Computed values

When Sb substituting for Sn (5-fold site) in LaNiAuSn2 (space group Cmme) (1 in 12) is calculated with r²SCAN, the DOS within ~0.4 eV of EF is 0.392 states/eV per atom. We ran r²SCAN+SOC on the neutral Mg_Al defect (site 1 of 4) in Al8LaMg3 (space group P3, #143) (36-atom cell) and found that its DOS within ~0.4 eV of EF is 0.398 states/eV per atom. When a (1 1 0)-oriented Ag5Pt surface (space group P4/mmm, #123) (4.0 Å film) is calculated with r²SCAN, the surface energy σ is 1.2 J m-2. We ran GGA-PBEsol on the In_Al defect in chalcopyrite copper aluminum diselenide (space group I-42d, #122) (1 in 8) and found that its ΔE_sub is 0.9 eV. When the neutral Zn_Ge defect in ZnRb2Ge (space group Cmcm, #63) (32-atom cell, from the pure elements) is calculated with HSE (remark: doubtful: it includes the strain energy of another functional's geometry), the defect formation enthalpy ΔHf is 1.7 eV. When Ti2Pt3Pd3 (space group P63/mmc) is calculated with DFT-LDA, the DOS within ~0.4 eV of EF is 0.408 states/eV per atom. When Tl substituting for In in InGaAl2Sb4 (space group I-4) (1 in 5) is calculated with r²SCAN, the a-axis length is 6.259 angstrom, the length of lattice vector c is 12.53 angstrom, the average distance from the impurity site to the 4 nearest atoms is 2.857 angstrom and the lattice volume change on a per-atom basis is 0.253 %. We ran HSE on the neutral V_Cl defect in cubic perovskite cesium manganese chloride (40-atom cell) and found that its calculated maximum gap around the Fermi energy is 3.785 eV, its calculated gap between the highest occupied and lowest unoccupied levels is 0.389 eV, its net spin magnetic moment per cell is 1 μB and its largest single-site spin moment (m_max) is 4.561 μB.